Computed values

At the DFT-PBEsol level, In6GaSb7 [#146] shows an atomic volume of 33.7 Å3/atom.
According to PET-OMAD-S (machine-learned potential), Nb3WSe6 [#146] (remark: doubtful: it relaxed to a cell whose proportions differ from the given one's by over 8%; without LO-TO splitting) has a highest-frequency Γ mode without LO–TO splitting of 279 cm⁻¹.
According to rVV10, TaWSi2 [#166] (remark: doubtful: it includes the strain energy of another functional's geometry) has a formation energy per atom of 0.37 eV/atom.
According to MS0, Ni7Pd9 [I4/mmm] (remark: doubtful: a reported test of magnetic order or of stability may not show what is said of it) has a magnetic moment per atom of 0.06 Bohr magnetons per atom.
According to PBEsol+DMFT, Sr2VInAl2S8 [#111] has a largest long-lived d-shell local moment in the paramagnetic state of 2.037 μ_B and a largest unscreened (instantaneous) d-shell local moment of 2.305 μ_B.
At the vdW-DF2 level, C10H6Cl2AgI4N2 [#2] shows a DOS within ~0.4 eV of EF of 0.119 states/eV per atom.
At the AM05 level, MgTi3Fe4 [#166] shows a DOS within ~0.2 eV of EF of 0.951 states/eV per atom, a degree of spin polarisation around EF of -68.34 % and a maximum local spin moment of 0.885 μ_B.
According to r2SCAN+SOC, Ba2PdAu3Ga4 [#115] has a DOS within ~0.2 eV of EF of 0.482 states/eV per atom.
At the rev-vdW-DF2 level, Ni2W2S3Se5 [#156] (keeping the Sn2W2S3Se5 lattice) shows a computed band gap of 0.00 eV.
At the DFT-HSE06 level, Sr2AsI [R-3m] shows an elastic tensor component C13 of 15.59 GPa, an elastic tensor component C33 of 41.94 GPa, an elastic tensor component C44 of 15.23 GPa, a VRH Poisson's ratio of 0.243, a polycrystalline longitudinal sound velocity of 3.429 km s⁻¹ and a polycrystalline transverse sound velocity of 1.999 km s⁻¹.
According to DFT (LDA), FeIr6Al [#123] (FM configuration) has a DOS within ~0.4 eV of EF of 0.948 states/eV per atom, a degree of spin polarisation around EF of 15.65 % and a maximum local spin moment of 1.916 μ_B.
At the DFT-PBEsol level, Y3NiZn2Al3 [#189] shows a DOS within ~0.2 eV of EF of 0.701 states/eV per atom.